Calculated properties

DFT-r2SCAN predicts that the S_O defect in ordered Hf₀.₅Zr₀.₅O₂ (Pc, monoclinic) (polar orthorhombic phase, Hf and Zr in alternate (001) planes, charge 0, on the O site with 2 Hf at 2.04 to 2.14 Å and 1 Zr at 2.17 Å) (remark: such values missed their lab check, which had only other elements) has an initial-state ΔBE(Zr 3d) vs. defect-free crystal (single atom at r = 2.5 Å from defect center) of -0.23 eV and an initial-state ΔBE(Zr 3d) vs. defect-free crystal (single atom at r = 3.0 Å from defect center) of 0.15 eV.
DFT-r2SCAN gives the Hᵢ–Si_Zr pair in baddeleyite (zirconia) (charge +1) (remark: such values missed their lab check, which had only other elements) an initial-state ΔBE(Zr 3d) vs. defect-free crystal (single atom at r = 3.3 Å from defect center) of 0.27 eV, an initial-state ΔBE(Zr 3d) vs. defect-free crystal (single atom at r = 3.4 Å from defect center) of 0.04 eV, an initial-state ΔBE(Zr 3d) vs. defect-free crystal (single atom at r = 3.5 Å from defect center) of 0.58 eV, an initial-state ΔBE(Zr 3d) vs. defect-free crystal (single atom at r = 3.6 Å from defect center) of 0.08 eV, an initial-state ΔBE(Zr 3d) vs. defect-free crystal (single atom at r = 3.7 Å from defect center) of 0.09 eV and an initial-state ΔBE(Zr 3d) vs. defect-free crystal (single atom at r = 4.0 Å from defect center) of 0.23 eV.